At the ωB97M-V/SMD//B3LYP-D4 with no outer waters level, [WOCl₂(OH)₂(H₂O)]⁻ in aqueous solution (distorted octahedral, doublet) shows a spin population on W of 0.96.